DFT results

[DFT (PBE)] trigonal IrTeBr (P3m1, #156), spin-unpolarized: crystal density = 7.25 g/cm3, crystal binding energy relative to isolated atoms = 3.94 eV atom⁻¹
[DFT (PBE)] cubic K2FeCl6 (Fm-3m, #225): crystal density = 2.39 g/cm3, crystal binding energy relative to isolated atoms = 2.96 eV atom⁻¹